DFT results

At the r2SCAN ΔSCF on r2SCAN+rVV10 geometries level, an F atom (bonded to C; one of 6 alike) of intact adsorbed hexafluoroacetylacetone (enol) on clean Ir(111) (coverage 0.98 × 10¹⁴ cm⁻²) (remark: not checked against measurements) shows a core-level F 1s binding-energy shift (relative to F bonded to C in gaseous Hhfac, a mean over 6 such atoms, after adding the adsorbate-free surface's work function) of -2.03 eV, an initial-state part of the F 1s shift (relative to F bonded to C in gaseous Hhfac, a mean over 6 such atoms, after adding the adsorbate-free surface's work function) of -0.18 eV and a final-state (screening) part of the F 1s shift (relative to F bonded to C in gaseous Hhfac, a mean over 6 such atoms, after adding the adsorbate-free surface's work function) of -1.85 eV. According to hybrid DFT (HSE06), interstitial Ag in β-Si3N4 in P63/m (charge 0, spin 1/2, about C3h symmetry, nucleus: Si with 4 N at 1.72 to 1.77 Å, 2.71 Å from the atom with the most spin, mean of 3 alike) has a local spin population from Voronoi analysis of 0.016 electrons, an integrated p spin density inside the atomic PAW sphere of 0.001 electrons and an atomic d spin population ρd (PAW sphere) of 0.003 electrons. According to DFT (r2SCAN), a Ga atom (bonded to 4 O; to 5 O without the defect; 2.31 Å from the defect) at an O vacancy (charge +2; the missing O was bonded to 1 In and 2 Ga; nearest metals Ga at 1.9 Å, Ga at 2.3 Å, In at 2.5 Å, In at 3.0 Å and Ga at 3.2 Å) in non-crystalline In–Ga–Zn oxide with [In]:[Ga]:[Zn] = 2:3:1 (remark: not checked against measurements; a learned potential made the glass; without the cell's charged background, about 0.2 eV higher per unit of positive charge; with the core hole its sign may differ) has an initial-state Ga 1s core-level binding energy shift relative to the Ga average in the defect-free film of 0.33 eV and an initial-state chemical shift of the Ga 1s XPS binding energy from the same atom's defect-free value of 0.56 eV. At the DFT (PBEsol) level, a perovskite (BaZrO₃)_8 cell with Ga occupying 1 and Nb occupying 1 of the Zr positions (lowest-energy arrangement among those sampled, no residual stress, space group C2/m, pseudocubic axes a ≤ b ≤ c, single domain, 0 K, constant-strain conditions) (remark: the same calculation in r2SCAN+rVV10 missed its lab check) shows an isotropic average of the static dielectric tensor of 79.3, a static κ along the a axis of 60.9, a total (electronic + ionic) dielectric constant along b of 60.9 and a static permittivity parallel to the c axis of 116.